{"compound": "O3 adsorbed on Ru(0001) precovered with 9.8 CO per nm²", "system": "1.02 nm² cell", "method": "r2SCAN+rVV10//rev-vdW-DF2", "remark": "the same calculation in rev-vdW-DF2 missed its lab check on clean surfaces; an adsorbed state may be short-lived; it may split as it lands", "adsorption energy (negative values indicate binding) [eV]": -3.36}